When tetragonal GdTe2O5Cl (I4/mmm) is calculated with r²SCAN+rVV10, the formation enthalpy is -1.94 eV/atom.